DFT results

4H-SiC, interstitial Rh atom (Rh$_{i}$), 4H polytype, charge 0, spin 1/2, about C1 symmetry, nucleus: C with 4 Si at 1.81 to 2.03 Å and 1 Rh at 2.18 Å, 3.34 Å from the atom with the most spin / r²SCAN on HSE06 geometries (remark: in a test radical the isotropic part was over 25% off the all-electron value) / isotropic ¹³C hyperfine coupling a 4.90 MHz / axial ¹³C hyperfine coupling b (A∥ = a + 2b) 3.83 MHz
cubic diamond (C), Mg-Be pair (MgC–BeC), charge 0, spin 1, about C3v symmetry, nucleus: C with 4 C at 1.53 to 1.54 Å, 2.39 Å from the atom with the most spin, mean of 6 alike / DD-PBE0 on HSE06 geometries / isotropic ¹³C hyperfine coupling a 11.4 MHz / axial ¹³C hyperfine coupling b (A∥ = a + 2b) 2.33 MHz / net spin on the atom (in its Voronoi cell) 0.033 electrons